Computed values

monoclinic ZrO2 (space group P21/c), N on O's site next to Sc on Zr's site, charge +1, spin 1/2, on the O site with 3 Zr at a mean 2.09 Å, about C1 symmetry, nucleus: Zr with 7 O at 2.04 to 2.29 Å, 3.11 Å from the atom with the most spin | HSE (remark: the isotropic part is numerically unsure by about 3 MHz; the isotropic part lacks core polarization) | smallest-magnitude principal value of the ⁹¹Zr hyperfine tensor -15.1 MHz | zirconium-91 principal hyperfine coupling (intermediate in magnitude) -15.6 MHz | A(⁹¹Zr) principal value (largest in magnitude) -23.9 MHz